formula	case	method	remark	harmonic normal-mode frequency [cm^-1]
hydroxylated α-cristobalite SiO2(101) (single silanols, 4.9 OH/nm²)	band of the C-O stretch of O bonded to C and Hf (mixed with the Si-O stretch of O bonded to Hf and Si; the lower in wavenumber of 2 such; one mode per cell) at the reacting site after the step O-HfCl3* + iPrOH → O-HfCl2(OiPr)* + HCl (earlier: HfCl4 binds at O-H and loses Cl as HCl), 1.6 nm² surface cell	rev-vdW-DF2	such values missed their lab check in r2SCAN+rVV10; the product may have lower forms	1000